WC-type ZrS (space group P-6m2) by PET-OMAD-S (machine-learned potential) → lowest Γ-point phonon frequency excluding acoustic modes (imaginary reported as negative) 320.9 cm-1